Computed values

* Sr<sub>3</sub>CaAl<sub>8</sub> in P3m1, No. 156: WC DOS near E<sub>F</sub> (about ±0.4 eV) 0.497 states/eV per atom